First-principles data

[PBEsol] Rh-Sn compound Rh3Sn4 (R-3m), (10-11) surface plane, 10.5 Å thick layer: E_surf = 1.08 J/m²